## Ag$_2$BeSiTe$_4$ [I-4, tetragonal], electron transport
HSE06 with spin–orbit coupling results
Seebeck coefficient S at T = 600 K and doping concentration 1e+18 cm⁻³: -526 μV K⁻¹
Seebeck coefficient S at T = 600 K and doping concentration 1e+19 cm⁻³: -331 μV K⁻¹
Seebeck coefficient S at T = 600 K and doping concentration 1e+20 cm⁻³: -159 μV K⁻¹
Seebeck coefficient S at T = 600 K and doping concentration 1e+21 cm⁻³: -70 μV K⁻¹

## SnGeSiO$_6$ [P312, trigonal]
DFT (r2SCAN) results
electronic dielectric constant: 3.84
ε$_{ion}$: 7.67
refr. index: 1.96
linear birefringence: 0.033
reflectivity below the band gap: 0.105
optical polarizability: 10.0 Å³ per formula unit

## CrZr3S8 [R-3m], at 300 K
r2SCAN+rVV10 results
median velocity of phonons carrying heat along the best-conducting direction: 2.9 km/s
median lifetime of heat-carrying phonons along the direction of highest thermal conductivity: 17 ps

## anti-CdI2-type silver subfluoride
DFT (r2SCAN) results
unscreened plasma energy ħω_pl: 4.8 eV
rms electron speed at E$_F$: 1.08 ×10⁶ m/s
electron–phonon coupling-weighted log-average phonon energy ħω_log: 13 meV
λ-weighted rms phonon frequency √⟨ω²⟩: 18 meV
EPC constant λ × second moment of the phonon energy ⟨ω²⟩: 94 meV²
energy below which phonons contribute 50% of the EPC constant λ: 11 meV